monoclinic Cu3IrY3 in C2/m, no. 12 was studied in r²SCAN, where its orbital-resolved DOS at EF for Y 4d (eV⁻¹ per Y atom) equals 0.78, its orbital-resolved DOS at EF for Ir 5d (eV⁻¹ per Ir atom) equals 0.38 and its orbital-resolved DOS at EF for Cu 3d (eV⁻¹ per Cu atom) equals 0.085. Within r²SCAN, Heusler GaMnRu2 is found to have a largest spin magnetic moment in an atom-centered sphere of 3.02 μB. Within r²SCAN, monoclinic AsSc3Te2 in C2/m, no. 12 is found to have an E_form of -1.44 eV/atom. Within r²SCAN, monoclinic C3Ru2Sc2 in C2/m, no. 12 is found to have an ε2 at 0.5 eV excluding the intraband (Drude) term of 64, an ε2 at 0.75 eV excluding the intraband (Drude) term of 41, an ε2 at 1 eV excluding the intraband (Drude) term of 33, an ε2 at 1.25 eV excluding the intraband (Drude) term of 24, an ε2 at 1.5 eV excluding the intraband (Drude) term of 19 and an ε2 at 2 eV excluding the intraband (Drude) term of 17. hexagonal CrFe3Zr2 in P63/mmc, no. 194 was studied in r²SCAN, where its ε2 at 3 eV excluding the intraband (Drude) term equals 19 and its ε2 at 5 eV excluding the intraband (Drude) term equals 9.0. Within r2SCAN+rVV10, orthorhombic C5H9N2O8Tb in C2221, no. 20 is found to have a VB1–VB2 splitting of 0.00 eV. Within r²SCAN, SrNiAgGe2 in I-4m2 is found to have a NN Ag–Ge separation of 2.52 Å, a NN Ni–Ge separation of 2.52 Å and a NN Sr–Ge separation of 3.34 Å. monoclinic Cs2O6PuRb2 in C2/m, no. 12 was studied in r²SCAN, where its electron density-of-states effective mass equals 42 m₀, its CB effective density of states at 300 K equals 6.8e+21 per cm³, its energy distance from the lowest conduction band to the next equals 1.09 eV, its mh equals 4.0 m₀, its density-of-states mass md* for holes equals 8.2 m₀ and its effective DOS Nv (T = 300 K) equals 5.9e+20 per cm³. rhombohedral Cl6CsLaTl2 in R3, no. 146 was studied in r2SCAN+rVV10, where its mean Bader effective charge QB of Cs equals 0.88 e, its mean Bader effective charge QB of Tl equals 0.75 e, its mean Bader effective charge QB of La equals 2.11 e and its mean Bader effective charge QB of Cl equals -0.75 e. monoclinic Au2La6S in P21/c, no. 14 was studied in r²SCAN, where its saturation magnetisation μ_0M_s equals 0.060 T and its spin polarisation at the Fermi level equals 5 %. Within r²SCAN, Ti6GeTe2 in P-62m is found to have a shear modulus μ of 42.4 GPa, a Young's modulus E of 114 GPa, a Poisson's ratio σ of 0.34, a ρ of 6.31 g/cm³, an incompressibility K of 119 GPa and an A^U of 0.49. Within r2SCAN+rVV10, monoclinic H3LiZn in P21/m, no. 11 is found to have an electron band mass of 0.64 m₀.